{"formula": "VNiOs2", "sg": "Cmcm, no. 63", "xc": "r²SCAN", "bulk modulus [GPa]": 318}
{"formula": "NiBe2", "sg": "Pnma", "xc": "r²SCAN", "bulk modulus [GPa]": 170}
{"formula": "OsSbTe", "sg": "P2_1/c, no. 14", "xc": "r²SCAN", "bulk modulus [GPa]": 132}
{"formula": "EuNi5P3", "sg": "Cmcm, no. 63", "xc": "PBE", "bulk modulus [GPa]": 151}
{"formula": "marcasite FeS2", "xc": "PBE", "bulk modulus [GPa]": 150, "experimental value": "bulk modulus 146.5 GPa (marcasite, 298 K, DAC XRD compression)"}
{"formula": "ZrHg2GeTe", "sg": "P4/nmm, no. 129", "xc": "r²SCAN", "bulk modulus [GPa]": 36}
{"formula": "K2CuMnCl6", "sg": "Pbam, no. 55", "xc": "r²SCAN+rVV10", "bulk modulus [GPa]": 35}
{"formula": "SrLaF4", "sg": "P4/mmm", "xc": "r²SCAN", "bulk modulus [GPa]": 82}